Calculated properties

Crystal, Case, Functional, Remark, Activation barrier (from the adsorbed state) [eV], Transition-state energy (relative to the separated reactants) [eV]
bare TiN(100) slab, "reaction C5HF6O2* + H2 → Hhfac + H* at a full inhibitor layer of hexafluoroacetylacetone (enol) (bound by Hhfac → C5HO2F6* + ½ H2; 2.8 per nm²), 1.78 nm² cell", r2SCAN+rVV10, this method missed its lab check on layers' densities and losses; a higher saddle may lie on the way; an unconfirmed saddle; its electronic state is in doubt, 1.58, 1.35
"hydroxylated monoclinic HfO2(-111), with 2.3 terminal OH and 2.3 bridging OH per nm²", "reaction Ru(EtCp)2 → Ru(EtCp)* + EtCp* (Ru(EtCp)2 = bis(ethylcyclopentadienyl)ruthenium), 1.31 nm² cell", HSE06-D3(BJ)//r2SCAN+rVV10, r2SCAN+rVV10 missed its lab check on barriers, 2.82, 1.53
OH-terminated amorphous SiO2 (4.1 OH nm⁻²), "reaction O-H* + AlHMe2 → O-AlHMe* + CH4 (AlHMe2 = hydridodimethylaluminium), 1.45 nm² cell", r2SCAN+rVV10, this method missed its lab check on barriers; one patch of a glass that a learned potential made; the slab has a lower form, 0.35, -1.03